Calculated properties

Sc2In3 in P4/m, No. 83 was studied in DFT-r2SCAN, where its calculated band gap equals 0.00 eV. K2CuBi in Cmcm, No. 63 was studied in DFT-HSE06, where its calculated band gap equals 1.29 eV. orthorhombic ZnCl2 was studied in DFT-HSE06, where its calculated band gap equals 5.64 eV. Cs3AuSn2Sb2 in Cmm2, No. 35 was studied in DFT-r2SCAN, where its calculated band gap equals 1.38 eV. SCl8 in P1, No. 1 was studied in HSE06+D3, where its calculated band gap equals 3.34 eV. LiAuSe in Cmcm was studied in DFT-HSE06, where its calculated band gap equals 2.35 eV. In experiments on LiBaF3 (Pm-3m), the band gap is 9.8 eV. LiBaF3 in Pm-3m (start: r²SCAN) was studied in GW (G0W0 from r2SCAN), where its calculated band gap equals 10.87 eV. Pt2NiSi in Fmmm was studied in DFT-r2SCAN, where its calculated band gap equals 0.00 eV.